{"compound": "amorphous In-Ga-Zn-O (In:Ga:Zn = 3:2:1)", "system": "O atom (bonded to 2 In and 1 Ga; 2.62 Å from the defect) at interstitial H (charge -1; as a hydroxyl; nearest metals Ga at 2.3 Å, In at 2.5 Å, Ga at 2.5 Å, In at 2.6 Å and In at 2.9 Å)", "method": "LAK on r2SCAN geometries", "remark": "such values missed their lab check; a learned potential made the glass; metals trap two of the electrons, and in HSE06 such forms are almost never as stable as charge +1; includes a lasting rearrangement of the glass", "¹⁷O quadrupole coupling constant (C_Q) [MHz]": 4.42}
{"compound": "amorphous oxide of In and Zn in the atomic ratio 1:5", "system": "O atom (bonded to 4 Zn; 3.02 Å from the defect) at an O vacancy (charge 0; the missing O was bonded to 1 In and 3 Zn; nearest metals Zn at 1.7 Å, Zn at 1.9 Å, Zn at 2.0 Å, In at 2.6 Å and Zn at 3.1 Å)", "method": "HSE06 on r2SCAN geometries", "remark": "such values missed their lab check; a learned potential made the glass; it may ionize in a larger cell", "¹⁷O quadrupole coupling constant (C_Q) [MHz]": 2.84}
{"compound": "amorphous In-Ga-Zn-O (In:Ga:Zn = 1:3:2)", "system": "O atom (bonded to 2 Ga and 1 Zn; 3.09 Å from the defect) at interstitial H (charge +1; as a hydroxyl; nearest metals Zn at 2.3 Å, In at 2.6 Å, Ga at 2.8 Å, Zn at 2.9 Å and Ga at 2.9 Å)", "method": "LAK on r2SCAN geometries", "remark": "such values missed their lab check; a learned potential made the glass; includes a lasting rearrangement of the glass; the sign means little, as η is near 1", "¹⁷O quadrupole coupling constant (C_Q) [MHz]": -3.51}
{"compound": "amorphous oxide of In and Ga in the atomic ratio 2:1", "system": "O atom (bonded to 4 In at 2.09 to 2.32 Å), defect-free, melt-quenched sample 5", "method": "r2SCAN with semicore states", "remark": "such values missed their lab check; a learned potential made the glass; the sign means little, as η is near 1", "¹⁷O quadrupole coupling constant (C_Q) [MHz]": -1.40}
{"compound": "amorphous oxide of Ga and Zn in the atomic ratio 5:1", "system": "O atom (bonded to 2 Ga and 1 Zn; 2.60 Å from the defect) at an O vacancy (charge +2; the missing O was bonded to 2 Ga and 1 Zn; nearest metals Zn at 2.1 Å, Ga at 2.4 Å, Ga at 2.6 Å, Ga at 2.9 Å and Ga at 3.2 Å)", "method": "HSE06 on r2SCAN geometries", "remark": "such values missed their lab check; a learned potential made the glass", "¹⁷O quadrupole coupling constant (C_Q) [MHz]": 4.97}
{"compound": "amorphous In-Ga-Zn oxide (In:Ga:Zn = 4:1:1)", "system": "O atom (bonded to 1 In and 2 Ga at 1.80 to 2.08 Å), defect-free, quenched sample 6", "method": "r2SCAN with semicore states", "remark": "such values missed their lab check; a learned potential made the glass", "¹⁷O quadrupole coupling constant (C_Q) [MHz]": 5.43}
{"compound": "amorphous oxide of In and Ga in the atomic ratio 1:1", "system": "O atom (bonded to 1 In and 2 Ga; 2.64 Å from the defect) at interstitial H (charge -1; as H on metal; nearest metals Ga at 1.8 Å, In at 1.9 Å, In at 3.0 Å, In at 3.6 Å and In at 3.7 Å)", "method": "r2SCAN meta-GGA", "remark": "such values missed their lab check; a learned potential made the glass; usually not the lowest form at this charge; includes a lasting rearrangement of the glass", "¹⁷O quadrupole coupling constant (C_Q) [MHz]": 5.23, "ηQ": 0.29}
{"compound": "amorphous In-Ga-Zn oxide (In:Ga:Zn = 1:3:6)", "system": "O atom (bonded to 1 In, 1 Ga and 1 Zn; 2.49 Å from the defect) at interstitial H (charge -1; as H on metal; nearest metals Zn at 1.6 Å, Zn at 1.8 Å, Ga at 2.5 Å, Zn at 3.1 Å and In at 3.2 Å)", "method": "LAK on r2SCAN geometries", "remark": "such values missed their lab check; a learned potential made the glass; usually not the lowest form at this charge", "¹⁷O quadrupole coupling constant (C_Q) [MHz]": 5.50}
{"compound": "amorphous In-Ga-Zn-O (In:Ga:Zn = 5:1:3)", "system": "O atom (bonded to 2 In and 2 Zn; 3.46 Å from the defect) at an O vacancy (charge 0; the missing O was bonded to 2 In and 2 Zn; nearest metals Zn at 1.6 Å, Zn at 1.7 Å, In at 2.0 Å, In at 2.3 Å and Ga at 3.3 Å)", "method": "r2SCAN meta-GGA", "remark": "such values missed their lab check; a learned potential made the glass; the structure isn't a minimum in HSE06", "¹⁷O quadrupole coupling constant (C_Q) [MHz]": 2.54, "ηQ": 0.18}
{"compound": "amorphous oxide of Ga and Zn in the atomic ratio 2:1", "system": "O atom (bonded to 3 Ga; 2.34 Å from the defect) at interstitial H (charge +1; as a hydroxyl; nearest metals Zn at 2.4 Å, Zn at 2.5 Å, Ga at 2.6 Å, Zn at 2.7 Å and Ga at 3.0 Å)", "method": "HSE06 on r2SCAN geometries", "remark": "such values missed their lab check; a learned potential made the glass; includes a lasting rearrangement of the glass", "¹⁷O quadrupole coupling constant (C_Q) [MHz]": 6.49}
{"compound": "InGaZnO4 (amorphous, quench rate = 3 K/ps)", "system": "O atom (bonded to 4 In; 3.78 Å from the defect) at an O vacancy (charge 0; the missing O was bonded to 2 In and 2 Zn; nearest metals In at 1.9 Å, In at 1.9 Å, Zn at 2.2 Å, Zn at 2.3 Å and Ga at 3.4 Å)", "method": "HSE06 on r2SCAN geometries", "remark": "such values missed their lab check; a learned potential made the glass", "¹⁷O quadrupole coupling constant (C_Q) [MHz]": 1.55}
{"compound": "amorphous oxide of In and Zn in the atomic ratio 2:1", "system": "O atom (bonded to 3 In; to 4 In without the defect; 2.47 Å from the defect) at an O vacancy holding two H (charge +2; as one H on metal and a hydroxyl; the missing O was bonded to 4 In; nearest metals In at 2.1 Å, In at 2.3 Å, In at 2.3 Å, In at 2.7 Å and Zn at 3.7 Å)", "method": "r2SCAN meta-GGA", "remark": "such values missed their lab check; a learned potential made the glass", "¹⁷O quadrupole coupling constant (C_Q) [MHz]": 5.13, "ηQ": 0.48}